r2SCAN predicts that CsCl-type RuAl(110) with one Si adatom per surface cell (surface cell area 101 Å²) has a mean interatomic distance of bonded Al–Si pairs linking added atoms and substrate of 2.74 angstrom and a mean interatomic distance of bonded Ru–Si pairs linking added atoms and substrate of 2.26 angstrom.